compound & case & functional & remark & spin moment inside the atomic spheres of the copper at 117.27 fs [Bohr magnetons] & spin moment inside the atomic spheres of the copper at 146.77 fs [Bohr magnetons] & spin moment inside the atomic spheres of the copper at 177.78 fs [Bohr magnetons] \\
\hline
clean Cu(100) surface & recoil ejection of Cu from the surface, kick 25° from the outward normal at a random open azimuth to the Cu atom, which has 8 Cu-Cu bonds to the surface and is outermost, 1.01 nm² cell at 0 K, one trajectory after a recoil of 6.872 eV & r2SCAN molecular dynamics & may be off, as the trajectory didn't conserve energy well & 0.00 & 0.25 & 0.28 \\